DFT results

We ran r2SCAN+U on monoclinic HfVO4 in P2/c, no. 13 and found that its mean Bader charge (Hf) is 2.76 e, its mean Bader charge (V) is 2.21 e and its mean Bader charge (O) is -1.24 e.
When rhombohedral PaOI in R-3m, no. 166 is calculated with r2SCAN+rVV10, the mean Bader charge (Pa) is 2.00 e, the mean Bader charge (O) is -1.40 e and the mean Bader charge (I) is -0.60 e.
We ran r2SCAN on KAcO2 in R-3m and found that its mean Bader charge (K) is 0.81 e, its mean Bader charge (Ac) is 2.16 e and its mean Bader charge (O) is -1.49 e.
We ran r2SCAN on monoclinic P2Se2O9 in Cc, no. 9 and found that its mean Bader charge (P) is 3.86 e, its mean Bader charge (Se) is 2.19 e and its mean Bader charge (O) is -1.34 e.
When monoclinic Y4C7 in P2_1/c, no. 14 is calculated with r2SCAN, the mean Bader charge (Y) is 1.93 e and the mean Bader charge (C) is -1.10 e.
When hexagonal MgIrAl in P-62m, no. 189 is calculated with r2SCAN, the mean Bader charge (Mg) is 1.61 e, the mean Bader charge (Ir) is -3.48 e and the mean Bader charge (Al) is 1.87 e.
When monoclinic Pd3Sb2Se2 in C2/m, no. 12 is calculated with r2SCAN, the mean Bader charge (Pd) is -0.13 e, the mean Bader charge (Sb) is 0.50 e and the mean Bader charge (Se) is -0.30 e.
When tetragonal CsMnI2Cl in P4/mmm, no. 123 is calculated with r2SCAN+U+rVV10, the mean Bader charge (Cs) is 0.83 e, the mean Bader charge (Mn) is 1.33 e, the mean Bader charge (I) is -0.69 e and the mean Bader charge (Cl) is -0.78 e.
When AuSnF in C2 is calculated with r2SCAN, the mean Bader charge (Au) is -0.49 e, the mean Bader charge (Sn) is 1.30 e and the mean Bader charge (F) is -0.80 e.
We ran r2SCAN+rVV10 on cubic SrLa2Se4 in Fd-3m, no. 227 and found that its mean Bader charge (Sr) is 1.55 e, its mean Bader charge (La) is 1.88 e and its mean Bader charge (Se) is -1.33 e.
When orthorhombic Sr2Au5Si3 in Ibam, no. 72 is calculated with r2SCAN, the mean Bader charge (Sr) is 1.45 e, the mean Bader charge (Au) is -0.89 e and the mean Bader charge (Si) is 0.51 e.
We ran r2SCAN on Hf3Cu2 in I4/mmm and found that its mean Bader charge (Hf) is 0.50 e and its mean Bader charge (Cu) is -0.75 e.
When tetragonal Hf2CrZn in P4/mmm, no. 123 is calculated with r2SCAN, the mean Bader charge (Hf) is 0.99 e, the mean Bader charge (Cr) is -0.87 e and the mean Bader charge (Zn) is -1.11 e.
When monoclinic BaSr2OsO6(O2) in P2/m, no. 10 is calculated with r2SCAN, the mean Bader charge (Ba) is 1.63 e, the mean Bader charge (Sr) is 1.64 e, the mean Bader charge (Os) is 2.90 e and the mean Bader charge (O) is -0.98 e.
When CsCu3S2 in P-3m1 is calculated with r2SCAN+rVV10, the mean Bader charge (Cs) is 0.82 e, the mean Bader charge (Cu) is 0.31 e and the mean Bader charge (S) is -0.87 e.
When triclinic AuSbCl6 in P-1, no. 2 is calculated with r2SCAN+rVV10, the mean Bader charge (Au) is 0.49 e, the mean Bader charge (Sb) is 2.25 e and the mean Bader charge (Cl) is -0.46 e.
When rhombohedral Sc8C3NS4 in R-3m, no. 166 is calculated with r2SCAN, the mean Bader charge (Sc) is 1.77 e, the mean Bader charge (C) is -2.18 e, the mean Bader charge (N) is -1.93 e and the mean Bader charge (S) is -1.42 e.
When Cu2AlBSe4 in I-4 is calculated with r2SCAN, the mean Bader charge (Cu) is 0.41 e, the mean Bader charge (Al) is 2.20 e, the mean Bader charge (B) is 0.81 e and the mean Bader charge (Se) is -0.96 e.
When TiIrSe4 in C2/m is calculated with r2SCAN+rVV10, the mean Bader charge (Ti) is 1.69 e, the mean Bader charge (Ir) is 0.22 e and the mean Bader charge (Se) is -0.48 e.
When orthorhombic Gd2Al3Ge4 in Cmce, no. 64 is calculated with r2SCAN, the mean Bader charge (Gd) is 1.49 e, the mean Bader charge (Al) is 1.47 e and the mean Bader charge (Ge) is -1.84 e.
We ran r2SCAN on BaPdO(AsO4) in C2/c and found that its mean Bader charge (Ba) is 1.68 e, its mean Bader charge (Pd) is 1.26 e, its mean Bader charge (As) is 2.76 e and its mean Bader charge (O) is -1.14 e.
We ran r2SCAN on monoclinic Sc2Nb2C3 in C2/m, no. 12 and found that its mean Bader charge (Sc) is 1.67 e, its mean Bader charge (Nb) is 1.26 e and its mean Bader charge (C) is -1.96 e.
We ran r2SCAN on eta carbide (Fe2C) and found that its mean Bader charge (Fe) is 0.63 e and its mean Bader charge (C) is -1.27 e.
We ran r2SCAN+rVV10 on CePdCl6 in P-1 and found that its mean Bader charge (Ce) is 2.19 e, its mean Bader charge (Pd) is 0.79 e and its mean Bader charge (Cl) is -0.50 e.
We ran r2SCAN on orthorhombic Pd8AgGe2 in Immm, no. 71 and found that its mean Bader charge (Pd) is -0.14 e, its mean Bader charge (Ag) is 0.11 e and its mean Bader charge (Ge) is 0.52 e.
We ran r2SCAN on rhombohedral Cs4EuMg3F12 in R-3m, no. 166 and found that its mean Bader charge (Cs) is 0.91 e, its mean Bader charge (Eu) is 1.68 e, its mean Bader charge (Mg) is 1.78 e and its mean Bader charge (F) is -0.89 e.
When hexagonal La3Pt2AuIn3 in P-62m, no. 189 is calculated with r2SCAN, the mean Bader charge (La) is 1.51 e, the mean Bader charge (Pt) is -1.64 e, the mean Bader charge (Au) is -1.30 e and the mean Bader charge (In) is 0.02 e.
When rhombohedral Pu2BrF4 in R-3m, no. 166 is calculated with r2SCAN+U, the mean Bader charge (Pu) is 2.00 e, the mean Bader charge (Br) is -0.75 e and the mean Bader charge (F) is -0.82 e.
When Ti4Ru3Zn in Pmmm is calculated with r2SCAN, the mean Bader charge (Ti) is 1.39 e, the mean Bader charge (Ru) is -1.58 e and the mean Bader charge (Zn) is -0.82 e.
We ran r2SCAN on tetragonal TiMn2Al5 in I4/mmm, no. 139 and found that its mean Bader charge (Ti) is 0.89 e, its mean Bader charge (Mn) is -0.69 e and its mean Bader charge (Al) is 0.10 e.
When monoclinic CrNi3Pd4 in C2/m, no. 12 is calculated with r2SCAN, the mean Bader charge (Cr) is 0.99 e, the mean Bader charge (Ni) is 0.20 e and the mean Bader charge (Pd) is -0.40 e.
We ran r2SCAN on TaO(AsO4) in Pnma and found that its mean Bader charge (Ta) is 3.14 e, its mean Bader charge (As) is 2.99 e and its mean Bader charge (O) is -1.23 e.